LDA run on Ca3Hf2O7 member of the Ruddlesden-Popper homologous series, (001) film at +2% biaxial strain, space group Cmc21 (remark: not checked against measurements) finished: energy of the strained cell relative to the stress-free cell = 142.9 meV per formula unit, mean in-plane stress σ∥ (tension positive) = 5.8 GPa
GGA-PBEsol run on anatase TiO2, (101) film at -3% biaxial strain, space group C2/m (remark: not checked against measurements) finished: energy of the strained cell relative to the stress-free cell = 52.3 meV per formula unit, mean in-plane stress σ∥ (tension positive) = -7.8 GPa